First-principles data

PBE0-1/3 predicts that rhombohedral Ga7NP6 [R3m, rhombohedral] has a theoretical direct band gap of 1.511 eV.